Simulation summary

NiAl in Pm-3m, Mn migration by the vacancy mechanism, on Ni's site, paired with a vacancy of Ni by RPBE on r2SCAN geometries (remark: not checked against measurements) → solute–vacancy binding enthalpy at 0 K (positive when the pair is bound) 0.05 eV